{"compound": "In5Ga3Al2Sb10", "space_group": "#6", "method": "r2SCAN", "E_mix (ref. Ga4AlSb5 and In4AlSb5, both Cm) [meV per atom]": 9.651}